Au2HfIn [Fm-3m] by PBEsol with the coupling to phonons -> Sommerfeld coefficient 3.87 mJ/(mol K²)